Calculated properties

Al2BiLaO6 [R3, #146]
functional: r²SCANh
remark: without LO-TO splitting
top zone-centre optical mode: 766 cm^-1

Al2B2Ba3F2O10Ti [Amm2, #38]
functional: r2SCAN
remark: without LO-TO splitting
top zone-centre optical mode: 1320 cm^-1

KLaMn2O6 [Fm-3m, #225]
functional: r²SCAN+U
remark: without LO-TO splitting
top zone-centre optical mode: 794 cm^-1

NaO3Ru [Pnma, #62]
functional: r2SCAN
remark: without LO-TO splitting
top zone-centre optical mode: 786 cm^-1